{"compound": "tetragonal CdZn2SSe2 (100) surface", "space_group": "I-4m2", "system": "thickness t = 4.0 Å", "method": "HSE", "computed VBM–CBM gap [eV]": 3.0}
{"compound": "rhombohedral RbLuPo2", "space_group": "R-3m", "method": "GGA-PBEsol", "remark": "doubtful: it relaxed to a cell whose proportions differ from the given one's by over 8%", "computed VBM–CBM gap [eV]": 1.0}
{"compound": "monoclinic Cd2Si2As3P", "space_group": "C2", "method": "HSE", "computed VBM–CBM gap [eV]": 1.7}
{"compound": "orthorhombic LiLaGe2 (001) surface", "space_group": "Pnma", "system": "thickness t = 5.4 Å", "method": "HSE", "computed VBM–CBM gap [eV]": 0.4}
{"compound": "TiV6Mo5", "space_group": "Cmmm", "system": "(010) surface, 19.4 Å film", "method": "HSEsol", "computed VBM–CBM gap [eV]": 0.0}
{"compound": "BaGaAlTe4", "system": "(100) film, about 8 Å thick (on the ordered crystal's own axes)", "method": "GGA-PBEsol", "computed VBM–CBM gap [eV]": 1.6}
{"compound": "tetragonal TiAgZnIn (110) surface", "space_group": "P4mm", "system": "thickness t = 4.2 Å", "method": "HSEsol", "computed VBM–CBM gap [eV]": 0.0}
{"compound": "monoclinic YLu3W4N12", "space_group": "C2", "method": "HSE", "computed VBM–CBM gap [eV]": 3.2}
{"compound": "trigonal IrCo4Pt", "space_group": "P-3m1", "method": "r²SCAN", "computed VBM–CBM gap [eV]": 0.0}
{"compound": "tetragonal V5Se4 (101) surface", "space_group": "I4/m", "system": "thickness t = 12.3 Å", "method": "OFR2", "computed VBM–CBM gap [eV]": 0.0}
{"compound": "orthorhombic Ti5NbZn6", "space_group": "Immm", "method": "HSEsol", "computed VBM–CBM gap [eV]": 0.0}
{"compound": "orthorhombic RbK2I3 (010) surface", "space_group": "Immm", "system": "thickness t = 10.7 Å", "method": "LDA", "computed VBM–CBM gap [eV]": 3.7}
{"compound": "monoclinic At2Br", "space_group": "C2", "method": "r2SCAN+D3(BJ)", "computed VBM–CBM gap [eV]": 1.1}
{"compound": "YScO3", "space_group": "R-3", "system": "(10-11) surface, 13.6 Å film", "method": "r²SCAN", "computed VBM–CBM gap [eV]": 3.7, "experimental value": "YScO3 (amorphous): band gap 6.0 eV (film)"}
{"compound": "orthorhombic Sc2ZrCoCu2Al3", "space_group": "Amm2", "method": "r2SCAN+rVV10", "computed VBM–CBM gap [eV]": 0.0}
{"compound": "cubic TiTaNbIr (110) surface", "space_group": "F-43m", "system": "thickness t = 6.7 Å", "method": "BLYP", "computed VBM–CBM gap [eV]": 0.0}